DFT results

[HSE06 hybrid DFT] Pb2MnSnCl8 in P2/m, no. 10: theoretical direct band gap = 3.78 eV, theoretical electronic band gap E_g with SOC included = 3.24 eV
[r2SCAN meta-GGA] Pu2H2TeSe in P-3m1, no. 164: Pu-6d N(E_F) per eV per Pu atom = 0.053, Pu-5f N(E_F) per eV per Pu atom = 0.92, H-1s N(E_F) per eV per H atom = 0.005, Te-5s N(E_F) per eV per Te atom = 0.002, Te-5p N(E_F) per eV per Te atom = 0.079, Se-4p N(E_F) per eV per Se atom = 0.043
[r²SCAN+rVV10] Y2GaSb in Cmcm, no. 63: DOS at the Fermi level (SOC included) = 0.31 per eV per atom
[r2SCAN meta-GGA] LaRuPtGa2 in P4/nmm, no. 129: main component V_zz of the EFG tensor at La = -2.09 ×10²¹ V/m², lanthanum electric field gradient (EFG) asymmetry parameter = 0.00, magnitude of C_Q(La) = 10.4 MHz, highest La NQR frequency = 2.24 MHz, main component V_zz of the EFG tensor at Ru = 16.1 ×10²¹ V/m², ruthenium electric field gradient (EFG) asymmetry parameter = 0.00